monoclinic (P21/c) ZrO2 with La on 6.25% of the cation sites and compensating vacancies on 1.56% of the O sites, clamped to the polar phase's (111) plane at +2% biaxial strain, in its own lowest orientation, one quasi-random Zr30La2O63 cell; HSE06 on r2SCAN+rVV10 geometries (remark: not checked against measurements); theoretical electronic band gap (counting any defect levels): 5.03 eV
Ruddlesden-Popper Sr5Ti4O13, (001) film at +3% biaxial strain, space group Cmc21; LDA (remark: not checked against measurements); theoretical electronic band gap: 2.18 eV
antipolar orthorhombic (Pbca) HfO₂ doped with 3.12 cat.% Mg, charge-compensated by oxygen vacancies on 1.56% of the O sites, epitaxial constraint: polar phase (111), biaxial strain -2%, orientation of lowest energy for this phase, 1 SQS, Hf₃₁MgO₆₃; HSE06 on r2SCAN+rVV10 geometries (remark: not checked against measurements); theoretical electronic band gap (counting any defect levels): 5.53 eV
180° polarization domain wall on the (010) plane of orthorhombic Hf₀.₅Zr₀.₅O₂ (space group No. 29, Pca2_1), with the tetragonal pattern kept and the polar layers shifted by half a cell, cations ordered in planes that alternate along c, at -1% biaxial strain across the polar axis; r2SCAN+rVV10 (remark: not checked against measurements); theoretical electronic band gap (of a single domain, on the supercell's k-mesh): 4.53 eV; theoretical electronic band gap (with the walls, on the supercell's k-mesh): 4.47 eV; VBM shift relative to a single domain: 0.06 eV; conduction band edge relative to a single domain's: 0.01 eV
m-phase Hf₀.₅Zr₀.₅O₂ (P21/c) with a cerium content of 12.5% of all cations, epitaxial constraint: polar phase (001), biaxial strain +2%, orientation of lowest energy for this phase, 1 SQS, Hf₁₄Zr₁₄Ce₄O₆₄; HSE06 on r2SCAN+rVV10 geometries (remark: not checked against measurements); theoretical electronic band gap (counting any defect levels): 3.94 eV
nonpolar layered hexagonal AlN with its layers held flat and calcium substituting for 8.33% of the cations and oxygen for 8.33% of the anions, fully relaxed, single Al₄₄Ca₄N₄₄O₄ SQS; HSE06 on r2SCAN+rVV10 geometries (remark: this method missed its lab check); theoretical electronic band gap (counting any defect levels): 4.24 eV
Pca2₁ Hf₀.₅Zr₀.₅O₂ with 6.25% Sc on cation sites, compensated by vacancies on 1.56% of O sites, epitaxial constraint: polar phase (111), biaxial strain -2%, orientation of lowest energy for this phase, 1 SQS, Hf₁₅Zr₁₅Sc₂O₆₃; HSE06 on r2SCAN+rVV10 geometries (remark: not checked against measurements); theoretical electronic band gap (counting any defect levels): 5.02 eV
5-layer WSe₂ with AbA CaC AcA CbC BcB stacking, stacking listed bottom to top, anions in uppercase; LDA (remark: not checked against measurements); theoretical electronic band gap: 0.95 eV
indium and tantalum co-doped ZrO₂, monoclinic P21/c polymorph, 3.12% and 3.12% of cation sites respectively, fully relaxed, single Zr₃₀InTaO₆₄ SQS; HSE06 on r2SCAN+rVV10 geometries (remark: not checked against measurements); theoretical electronic band gap (counting any defect levels): 5.13 eV
polar orthorhombic (Pca21) Hf₀.₅Zr₀.₅O₂ with Ti on 6.25% of the cation sites, (001) film, equibiaxial strain +2%, one SQS realization, cell contents Hf₁₅Zr₁₅Ti₂O₆₄; HSE06 on r2SCAN+rVV10 geometries (remark: not checked against measurements); theoretical electronic band gap (counting any defect levels): 4.73 eV
t-phase Hf₀.₅Zr₀.₅O₂ (P42/nmc) with 6.25% Gd (cation-site basis) and 1.56% compensating O vacancies (O-site basis), epitaxial constraint: polar phase (001), biaxial strain -2%, orientation of lowest energy for this phase, 1 SQS, Hf₁₅Zr₁₅Gd₂O₆₃; r2SCAN (remark: not checked against measurements; the tetragonal cell has distorted in this method; 4f levels left out); theoretical electronic band gap (counting any defect levels): 4.60 eV
La-doped layered hexagonal Al₀.₆₇Sc₀.₃₃N (16.7% of cation sites, layers held flat), fully relaxed, single Al₂₄Sc₁₆La₈N₄₈ SQS; HSE06 on r2SCAN+rVV10 geometries (remark: this method missed its lab check); theoretical electronic band gap (counting any defect levels): 2.12 eV
wurtzite AlN with B on 16.7% of the cation sites, (0001) film at +2% biaxial strain, one quasi-random Al40B8N48 cell, lowest unconstrained path found for polarization reversal in 48 formula units; HSE06 on r2SCAN+rVV10 geometries; theoretical electronic band gap (at the transition state): 5.08 eV
cubic zinc-blende GaN with 37.5% of the cations substituted by Sc, fully relaxed, single Ga₃₀Sc₁₈N₄₈ SQS; HSE06 on r2SCAN+rVV10 geometries (remark: this method missed its lab check); theoretical electronic band gap (counting any defect levels): 3.82 eV
layered hexagonal (held flat) GaN with Gd on 16.7% of the cation sites, clamped to the wurtzite phase's (0001) plane at +1% biaxial strain, one quasi-random Ga40Gd8N48 cell; r2SCAN+rVV10 (remark: the same calculation in HSE06 missed its lab check; 4f levels left out); theoretical electronic band gap (counting any defect levels): 1.88 eV
Gd- and Nb-codoped o-ZrO₂ (Pca2₁), Gd at 6.25% and Nb at 6.25% of the cation sublattice, zero stress, single Zr₂₈Gd₂Nb₂O₆₄ SQS, lowest-energy unconstrained switching path found, 32 f.u. reversed; HSE06 on r2SCAN+rVV10 geometries (remark: 4f levels left out); theoretical electronic band gap (at the transition state): 4.86 eV
Pca2₁ HfO₂ with 6.25% Mg on cation sites, compensated by vacancies on 3.12% of O sites, (111) film, equibiaxial strain 0%, one SQS realization, cell contents Hf₃₀Mg₂O₆₂; HSE06 on r2SCAN+rVV10 geometries (remark: not checked against measurements); theoretical electronic band gap (counting any defect levels): 5.45 eV
tetragonal HfO₂:Sc,Nb (P42/nmc, 6.25% Sc and 6.25% Nb relative to all cations), fully relaxed, single Hf₂₈Sc₂Nb₂O₆₄ SQS; HSE06 on r2SCAN+rVV10 geometries (remark: not checked against measurements); theoretical electronic band gap (counting any defect levels): 4.89 eV
tetragonal (P42/nmc) Hf0.5Zr0.5O2 with Dy on 12.5% of the cation sites and compensating vacancies on 3.12% of the O sites, stress-free, one quasi-random Hf14Zr14Dy4O62 cell; PBEsol (remark: not checked against measurements; the tetragonal cell is distorted, and is tetragonal only on average; nearer to cubic than to tetragonal; 4f levels left out); theoretical electronic band gap (counting any defect levels): 3.92 eV
monoclinic (P21/c) ZrO2 with Ba on 3.12% of the cation sites and compensating vacancies on 1.56% of the O sites, clamped to the polar phase's (111) plane at +3% biaxial strain, in its own lowest orientation, one quasi-random Zr31BaO63 cell; HSE06 on r2SCAN+rVV10 geometries (remark: not checked against measurements); theoretical electronic band gap (counting any defect levels): 5.32 eV
CaO (rock salt), stress-free, space group Fm-3m; HSE06 on r2SCAN+rVV10 geometries (remark: not checked against measurements); theoretical electronic band gap: 5.34 eV
polar Pca2₁ orthorhombic HfO₂, in-plane lattice fixed to the polar phase's (101) plane at +1% biaxial strain, most stable orientation of this phase; HSE06 on r2SCAN+rVV10 geometries (remark: not checked against measurements); theoretical electronic band gap: 6.11 eV
polar o-phase of Hf₀.₅Zr₀.₅O₂ (Pca2_1) with Sn substituting 6.25% of the cations and 3.12% of the O sites left vacant without charge compensation, fully relaxed, single Hf₁₅Zr₁₅Sn₂O₆₂ SQS; HSE06 on r2SCAN+rVV10 geometries (remark: not checked against measurements); theoretical electronic band gap (counting any defect levels): 3.51 eV
anatase TiO2 with 2 Ga for Ti and 2 interstitial H in 8 formula units, lowest arrangement found, stress-free, space group P21; HSE06 on r2SCAN+rVV10 geometries (remark: not checked against measurements); theoretical electronic band gap: 3.69 eV
perovskite SrTiO₃/CaTiO₃ (111) superlattice, 3 + 1 cation layers per period, relaxed at zero stress, P1; r2SCAN+rVV10 (remark: not checked against measurements); theoretical electronic band gap: 2.65 eV
Ca-substituted rutile TiO₂ (12-f.u. supercell, 1 Ca_Ti, 1 oxygen vacancy), unstressed, most stable arrangement identified, Pm space group; HSE06 on r2SCAN+rVV10 geometries (remark: not checked against measurements; the rutile cell is partly reconstructed; the rutile cell can't hold a distortion that may lower it); theoretical electronic band gap: 3.62 eV
monoclinic (P21/c) Hf0.5Zr0.5O2 with Ga on 3.12% of the cation sites, Sc on 3.12% of the cation sites and compensating vacancies on 1.56% of the O sites, stress-free, one quasi-random Hf15Zr15GaScO63 cell; LDA (remark: not checked against measurements); theoretical electronic band gap (counting any defect levels): 3.65 eV
wz-AlN:B,Lu with 16.7% B and 16.7% Lu as percentages of all cation sites, fully relaxed, single Al₃₂B₈Lu₈N₄₈ SQS; HSE06 (remark: this method missed its lab check); theoretical electronic band gap (counting any defect levels): 3.98 eV
polar orthorhombic (Pca21) HfO2 with Lu on 12.5% of the cation sites and Ta on 12.5% of the cation sites, stress-free, one quasi-random Hf24Lu4Ta4O64 cell, lowest unconstrained path found for polarization reversal in 32 formula units; HSE06 on r2SCAN+rVV10 geometries; theoretical electronic band gap (at the transition state): 5.18 eV
perovskite SrTiO3 with 1 Ge for Ti in 8 formula units, stress-free, space group R-3; DD-PBE0 on r2SCAN+rVV10 geometries (remark: not checked against measurements; its symmetry isn't settled); theoretical electronic band gap: 3.46 eV
perovskite SrTiO₃/BaTiO₃ (110) superlattice, monoclinic Pc, 2:2 cation planes per period, zero-stress geometry; DD-PBE0 on r2SCAN+rVV10 geometries (remark: not checked against measurements); theoretical electronic band gap: 3.57 eV
P21/c ZrO₂ with 18.8% of the cations replaced by Gd, charge-balanced by O vacancies at 4.69% site concentration, fully relaxed, single Zr₂₆Gd₆O₆₁ SQS; LDA (remark: not checked against measurements; 4f levels left out); theoretical electronic band gap (counting any defect levels): 3.59 eV